Relaxed structures from a DFT study of Sn on Ga's site next to interstitial N in GaN (P63mc)

They can include metastable forms, forms that only their symmetry keeps from distorting, and reference structures, such as a clean host or a free molecule. Many lattices were held, and may come from another functional. Learned potentials proposed many of the starting structures, and made any amorphous part.

A supercell with the defect (35 Ga, 37 N and 1 Sn atoms), relaxed in r2SCAN:
73
Lattice="-7.9599 2.7574 5.1846 7.9599 -2.7574 5.1846 4.7759 8.2721 5.1846" pbc="T T T"
N 2.377 -0.661 1.868
N -0.029 1.97 1.96
Ga -1.556 0.92 2.575
Ga 1.588 1.035 2.603
N -1.562 0.912 4.526
N 1.602 0.922 4.541
N 4.779 0.911 4.53
N 6.406 -1.849 4.564
N -3.19 3.666 4.555
N -0.008 3.693 4.551
N 3.167 3.674 4.554
Ga 4.809 -0.915 5.194
Ga -3.136 1.824 5.202
Ga 0.009 1.846 5.166
Ga 3.197 1.831 5.167
Ga 6.354 1.845 5.186
Ga -1.6 4.594 5.197
Ga 1.582 4.594 5.197
Ga 4.75 4.569 5.194
Ga 3.152 7.346 5.216
N 4.8 -0.905 7.133
N -3.015 1.821 7.143
N 3.215 1.841 7.114
N 0.048 1.853 7.113
N 6.343 1.883 7.136
N -1.606 4.595 7.143
N 1.577 4.586 7.144
N 4.749 4.588 7.141
N 7.976 4.566 7.144
N -4.748 4.699 7.14
N -0.06 7.328 7.133
N 3.014 7.351 7.148
N 5.584 7.643 7.059
Ga 1.627 0.951 7.711
Ga 0.038 9.171 7.705
Ga -1.487 0.911 7.796
Ga 4.788 0.922 7.784
Ga 7.938 0.999 7.787
Ga -3.211 3.66 7.757
Ga -0.016 3.678 7.773
Ga 3.164 3.658 7.773
Ga 6.352 3.704 7.786
Ga 9.573 3.665 7.783
Ga -1.627 6.423 7.788
Ga 1.499 6.415 7.796
Ga -4.773 6.484 7.79
Ga 8.196 6.345 7.857
Ga 4.542 6.366 7.856
N 1.601 1.051 9.664
N -0.012 3.707 9.721
N 3.184 3.693 9.717
N 6.355 3.672 9.729
N 9.542 3.667 9.727
N -1.606 6.443 9.741
N 1.59 6.421 9.741
N -3.261 9.135 9.661
N 0.094 9.124 9.653
N 4.759 6.414 9.775
N 7.998 6.401 9.781
Ga 6.378 7.347 10.325
Sn -1.581 10.146 10.328
Ga -0.011 1.893 10.4
Ga 3.214 1.879 10.393
Ga 1.592 4.592 10.374
Ga 4.771 4.58 10.382
Ga 7.949 4.56 10.383
Ga 0.008 7.318 10.38
Ga 3.171 7.363 10.377
N 1.597 4.614 12.321
N 4.777 4.6 12.317
N 3.189 7.358 12.321
N 6.385 7.36 12.315
Ga 4.777 6.426 12.896

A supercell with the defect (35 Ga, 37 N and 1 Sn atoms), relaxed in HSE06:
73
Lattice="-7.9599 2.7574 5.1846 7.9599 -2.7574 5.1846 4.7759 8.2721 5.1846" pbc="T T T"
N 2.365 -0.671 1.866
N -0.03 1.965 1.959
Ga -1.558 0.92 2.576
Ga 1.587 1.032 2.604
N -1.564 0.912 4.529
N 1.602 0.922 4.542
N 4.779 0.912 4.532
N 6.405 -1.848 4.563
N -3.19 3.667 4.555
N -0.008 3.693 4.552
N 3.168 3.675 4.554
Ga 4.808 -0.915 5.194
Ga -3.138 1.826 5.201
Ga 0.007 1.846 5.166
Ga 3.197 1.832 5.167
Ga 6.355 1.846 5.185
Ga -1.599 4.595 5.196
Ga 1.582 4.594 5.196
Ga 4.75 4.57 5.194
Ga 3.154 7.347 5.214
N 4.798 -0.905 7.133
N -3.018 1.822 7.143
N 3.213 1.841 7.116
N 0.046 1.853 7.114
N 6.344 1.882 7.137
N -1.605 4.597 7.143
N 1.577 4.587 7.144
N 4.748 4.588 7.142
N 7.977 4.568 7.146
N -4.75 4.696 7.14
N -0.057 7.33 7.133
N 3.02 7.352 7.148
N 5.602 7.632 7.062
Ga 1.625 0.951 7.711
Ga 0.037 9.171 7.707
Ga -1.491 0.912 7.793
Ga 4.787 0.922 7.782
Ga 7.939 0.994 7.785
Ga -3.21 3.661 7.758
Ga -0.016 3.679 7.772
Ga 3.164 3.658 7.773
Ga 6.353 3.702 7.785
Ga 9.572 3.665 7.782
Ga -1.625 6.424 7.786
Ga 1.504 6.418 7.793
Ga -4.773 6.481 7.788
Ga 4.546 6.37 7.853
Ga 8.194 6.35 7.853
N 1.601 1.047 9.665
N -0.011 3.706 9.722
N 3.183 3.692 9.719
N 6.356 3.673 9.73
N 9.543 3.668 9.728
N -1.605 6.443 9.741
N 1.59 6.422 9.74
N -3.255 9.138 9.665
N 0.088 9.127 9.656
N 4.758 6.414 9.775
N 7.997 6.402 9.779
Ga 6.377 7.347 10.326
Sn -1.581 10.15 10.326
Ga -0.011 1.892 10.398
Ga 3.214 1.878 10.393
Ga 1.591 4.593 10.373
Ga 4.771 4.581 10.381
Ga 7.95 4.562 10.381
Ga 0.009 7.319 10.38
Ga 3.171 7.363 10.377
N 1.597 4.614 12.322
N 4.777 4.6 12.318
N 3.19 7.358 12.322
N 6.384 7.36 12.318
Ga 4.775 6.426 12.898

A supercell with the defect (35 Ga, 37 N and 1 Sn atoms), relaxed in PBEsol:
73
Lattice="-7.9599 2.7574 5.1846 7.9599 -2.7574 5.1846 4.7759 8.2721 5.1846" pbc="T T T"
N 2.373 -0.67 1.865
N -0.034 1.973 1.959
Ga -1.558 0.922 2.577
Ga 1.582 1.042 2.607
N -1.562 0.912 4.527
N 1.603 0.923 4.543
N 4.779 0.911 4.53
N 6.405 -1.848 4.562
N -3.19 3.666 4.554
N -0.008 3.694 4.551
N 3.168 3.674 4.554
Ga 4.808 -0.915 5.193
Ga -3.137 1.825 5.202
Ga 0.007 1.847 5.166
Ga 3.198 1.831 5.168
Ga 6.353 1.845 5.185
Ga -1.6 4.594 5.198
Ga 1.583 4.593 5.197
Ga 4.75 4.568 5.197
Ga 3.154 7.348 5.216
N 4.8 -0.904 7.132
N -3.018 1.82 7.142
N 3.215 1.842 7.115
N 0.046 1.855 7.112
N 6.34 1.884 7.136
N -1.608 4.595 7.143
N 1.578 4.587 7.144
N 4.75 4.589 7.142
N 7.977 4.561 7.146
N -4.752 4.696 7.14
N -0.059 7.326 7.132
N 3.018 7.354 7.148
N 5.593 7.647 7.068
Ga 1.626 0.952 7.709
Ga 0.039 9.169 7.703
Ga -1.488 0.911 7.795
Ga 4.787 0.922 7.783
Ga 7.936 1.001 7.786
Ga -3.214 3.658 7.758
Ga -0.017 3.68 7.773
Ga 3.164 3.659 7.775
Ga 6.352 3.703 7.787
Ga 9.574 3.663 7.784
Ga -1.627 6.422 7.789
Ga 1.502 6.417 7.795
Ga -4.772 6.482 7.79
Ga 8.195 6.342 7.856
Ga 4.545 6.37 7.855
N 0.101 9.119 9.649
N 1.601 1.059 9.66
N -0.012 3.708 9.721
N 3.184 3.693 9.718
N 6.355 3.672 9.73
N 9.544 3.667 9.728
N -1.606 6.443 9.741
N 1.591 6.42 9.74
N -3.263 9.133 9.662
N 4.758 6.413 9.776
N 7.997 6.4 9.78
Ga 6.378 7.346 10.324
Sn -1.578 10.15 10.32
Ga -0.013 1.893 10.399
Ga 3.215 1.878 10.393
Ga 1.592 4.591 10.375
Ga 4.771 4.579 10.383
Ga 7.95 4.558 10.383
Ga 0.009 7.316 10.382
Ga 3.171 7.363 10.377
N 1.598 4.612 12.321
N 4.778 4.599 12.317
N 3.189 7.358 12.321
N 6.385 7.36 12.316
Ga 4.776 6.426 12.896

A supercell with the defect (35 Ga, 37 N and 1 Sn atoms), relaxed in RPBE:
73
Lattice="-7.9599 2.7574 5.1846 7.9599 -2.7574 5.1846 4.7759 8.2721 5.1846" pbc="T T T"
N 2.383 -0.655 1.862
N -0.032 1.977 1.961
Ga -1.554 0.919 2.575
Ga 1.586 1.049 2.606
N -1.562 0.912 4.525
N 1.602 0.923 4.543
N 4.779 0.909 4.529
N 6.407 -1.851 4.565
N -3.191 3.663 4.556
N -0.009 3.695 4.553
N 3.167 3.674 4.556
Ga 4.81 -0.916 5.193
Ga -3.138 1.822 5.204
Ga 0.006 1.847 5.165
Ga 3.199 1.831 5.167
Ga 6.353 1.843 5.186
Ga -1.602 4.593 5.199
Ga 1.582 4.594 5.199
Ga 4.751 4.569 5.197
Ga 3.156 7.345 5.219
N 4.802 -0.905 7.132
N -3.013 1.818 7.145
N 3.219 1.841 7.113
N 0.048 1.854 7.111
N 6.339 1.885 7.136
N -1.609 4.593 7.144
N 1.577 4.585 7.145
N 4.75 4.589 7.141
N 7.973 4.564 7.145
N -4.748 4.705 7.142
N -0.062 7.325 7.132
N 5.582 7.651 7.055
N 3.013 7.351 7.15
Ga 1.629 0.952 7.707
Ga 0.04 9.169 7.7
Ga -1.483 0.909 7.798
Ga 4.788 0.92 7.785
Ga 7.936 1.006 7.789
Ga -3.217 3.656 7.757
Ga -0.018 3.678 7.774
Ga 3.164 3.658 7.774
Ga 6.351 3.704 7.787
Ga 9.573 3.666 7.784
Ga -1.629 6.42 7.79
Ga 1.498 6.414 7.798
Ga -4.773 6.489 7.793
Ga 8.193 6.342 7.858
Ga 4.546 6.366 7.857
N 0.1 9.118 9.648
N 1.601 1.058 9.658
N -0.013 3.707 9.721
N 3.184 3.692 9.717
N 6.354 3.67 9.73
N 9.544 3.667 9.727
N -1.607 6.442 9.742
N 1.591 6.419 9.742
N -3.264 9.131 9.657
N 4.761 6.414 9.778
N 7.996 6.4 9.782
Ga 6.379 7.348 10.323
Sn -1.579 10.146 10.316
Ga -0.01 1.891 10.401
Ga 3.215 1.877 10.395
Ga 1.591 4.589 10.375
Ga 4.771 4.578 10.383
Ga 7.949 4.557 10.383
Ga 0.007 7.315 10.382
Ga 3.171 7.364 10.376
N 1.596 4.615 12.322
N 4.779 4.6 12.317
N 3.189 7.359 12.32
N 6.387 7.361 12.315
Ga 4.778 6.428 12.892
